Calculated properties

BP, (110) film, about 10 Å thick; vdW-DF-cx; electron affinity χ: 5.0 eV